DFT results

compound & symmetry & theory & result \\
\hline
Co3Ga3Ge & R-3m & DFT-r2SCAN & colour CIELAB (L*) 74; colour CIELAB (a*) 1; colour CIELAB (b*) 17; colour CIELAB (C*) 17 \\
SnP$_2$H$_8$Br$_6$ & Fm$\bar{3}$m & r2SCAN+rVV10 & formation energy -0.40 eV per atom \\
K$_2$BiPuO$_6$ & Fm$\bar{3}$m & r2SCAN+U & mean Bader charge (K) 0.87 e; mean Bader charge (Bi) 2.10 e; mean Bader charge (Pu) 2.73 e; mean Bader charge (O) -1.09 e \\
AlVAsO6 & P42nm & r2SCAN+U shifted to the HSE06 gap & refractive index at long wavelengths 2.15; electronic permittivity 4.61; refractive index at 589 nm 2.22; birefringence at long wavelengths 0.132; birefringence at 589 nm 0.146; Abbe number 21 \\
CaLa$_2$ZrO$_6$ & R$\bar{3}$ & DFT-r2SCAN & shear modulus 57.4 GPa; Young's modulus 145 GPa; Poisson ratio 0.27; density 5.64 g/cm³; hydrostatic bulk modulus 98.8 GPa; universal anisotropy index 0.58 \\
NiPtTe$_4$ & P2/m & r2SCAN+rVV10 & interband ε2 (0.5 eV) 72; interband ε2 (0.75 eV) 44; interband ε2 (1 eV) 39; interband ε2 (1.25 eV) 37; interband ε2 (1.5 eV) 33; interband ε2 (2 eV) 25 \\
Cu$_3$POSe$_3$ & Cm & r2SCAN shifted to the HSE06 gap & refractive index at 589 nm (at 22° from a) 3.09; refractive index at 589 nm (at 61° from c) 3.25; refractive index at 589 nm (along b) 3.33 \\
Ba$_6$Au$_3$In & P2$_1$/m & DFT-r2SCAN & resistivity times mean free path along worst axis 74.2 ×10⁻¹⁶ Ω m² \\
TlAgO2 & R-3m & DFT-r2SCAN & bulk over shear modulus 5.98; longitudinal sound speed 3.82 km/s; transverse sound speed 1.41 km/s; mean sound speed 1.60 km/s; Debye temperature 189 K; minimum lattice thermal conductivity 0.58 W/(m K) \\
Ba$_3$Sr$_2$Si$_2$N$_6$ & C2/c & DFT-r2SCAN & hole mass (at 22° from a) 0.93 m_e; hole mass (at 8° from [101]) 2.6 m_e; hole mass (along b) 5.9 m_e \\
C$_{22}$H$_{20}$CuN$_4$O$_6$ & P$\bar{1}$ & r2SCAN + spin-orbit coupling & orbital moments (spins along [0.23 −0.28 1], Cu) 0.018 μB; orbital moments (spins along [1 −0.69 −0.09], Cu) 0.022 μB \\
CsK$_2$CuO$_2$ & I4/mmm & DFT-r2SCAN & electrons per atom (filled shells, Cs 5p) 5.9; band centre from the valence band top (filled shells, Cs 5p) -9.98 eV; electrons per atom (filled shells, K 3p) 5.9; band centre from the valence band top (filled shells, K 3p) -13.86 eV; electrons per atom (filled shells, Cu 3d) 9.5; band centre from the valence band top (filled shells, Cu 3d) -1.94 eV \\
LiSr2AgO4 & P4/mmm & DFT-r2SCAN & formation energy -2.00 eV per atom \\
La$_7$GeBi$_2$N$_2$ & I4/mmm & r2SCAN+rVV10 & electrons per atom (filled shells, La 5d) 1.9; band centre from the Fermi level (filled shells, La 5d) -2.16 eV; electrons per atom (filled shells, La 4f) 0.2; band centre from the Fermi level (filled shells, La 4f) -2.02 eV; electrons per atom (filled shells, Ge 4s) 1.4; band centre from the Fermi level (filled shells, Ge 4s) -8.07 eV \\
KCoNp$_2$S$_4$ & Cmcm & DFT-r2SCAN & distance to the next valence band of its spin 0.01 eV \\
Y$_2$PdPtIn$_4$ & Amm2 & DFT-r2SCAN & states at the Fermi level per eV per atom of its element (Y 4d) 0.69; states at the Fermi level per eV per atom of its element (Pd 4d) 0.12; states at the Fermi level per eV per atom of its element (Pt 5d) 0.15; states at the Fermi level per eV per atom of its element (In 5s) 0.027; states at the Fermi level per eV per atom of its element (In 5p) 0.27 \\